Formula	Case	Theory	Remark	Result
the aqueous equilibrium [CrO2(OH)2] + Cl⁻ + H⁺ ⇌ [CrO2Cl(OH)] + H2O	-	DLPNO-CCSD(T)/CBS//B3LYP-D4 plus ωB97M-V/SMD solvation with no outer waters and a literature proton hydration energy	not checked against measurements, and ωB97M-V/SMD's mean absolute error on binding constants is 8.1 log units; a large T1 diagnostic	logarithmic equilibrium constant log K at 25 °C 6.8
pristine C54 TiSi2(001)	surface Si atom (bonded to 3 Si and 4 Ti, and to O of the adsorbate; level with the adsorbate-free surface's top heavy atom) beside intact adsorbed HCOOH, surface coverage 0.64 nm⁻²	r2SCAN on r2SCAN+rVV10 geometries	the thin slab distorts; the surface is metastable, as it has a lower form	ground-state Bader charge of Si 0.13 e; QTAIM charge of Si in the presence of the core hole, including the hole's charge -0.42 e